Calculations on CsCa(N3)3·H2O (P-1) with DFT-r2SCAN yield a ratio of bulk to shear moduli (K/G) of 1.94, a longitudinal speed of sound of 3.44 km s⁻¹, a shear sound velocity of 1.90 km s⁻¹, an average sound velocity of 2.12 km s⁻¹, a Debye temperature of 255 K and an amorphous limit of the lattice thermal conductivity of 0.66 W/(m·K).